## fluorite calcium difluoride, F_i–F_i center
hybrid DFT (HSE06) results
pair binding energy (> 0 is attractive) for (F_i-F_i)[0] formed from F_i[0] + F_i[0]: 0.15 eV
pair binding energy (> 0 is attractive) for (F_i-F_i)[1-] formed from F_i[1-] + F_i[0]: 0.11 eV
pair binding energy (> 0 is attractive) for (F_i-F_i)[2-] formed from F_i[1-] + F_i[1-]: -0.21 eV

## boron nitride (BN) (F-43m, cubic), C_B–Be_B center
DFT (r2SCAN) results
pair binding energy (> 0 is attractive) for (Be_B-C_B)[0] formed from Be_B[1-] + C_B[1+]: 0.80 eV
pair binding energy (> 0 is attractive) for (Be_B-C_B)[2-] formed from Be_B[1-] + C_B[1-]: -0.21 eV

## alpha-quartz GeO2 (P3121), Hf on Ge's site next to a vacancy of Ge
hybrid DFT (HSE06) results
remark: Hf_Ge–v_Ge(-4) may not be converged; v_Ge(-4) may not be converged; v_Ge can rearrange into a lower defect
pair binding energy (> 0 is attractive) for (Hf_Ge-V_Ge)[4-] formed from Hf_Ge[0] + V_Ge[4-]: 1.45 eV

## alpha-aluminium oxide, Hf_Al–Hf_Al center
hybrid DFT (HSE06) results
remark: some electrons of Hf_Al–Hf_Al(-3) may be the host's own; some electrons of Hf_Al(-2) may be the host's own
pair binding energy (> 0 is attractive) for n-type limit, EF = Ec: 1.82 eV